DFT results

We ran SCAN on Ag<sub>2</sub>PtI<sub>3</sub>Br in No. 38 and found that its directionally averaged hole effective mass (harmonic mean) is 0.992 m₀.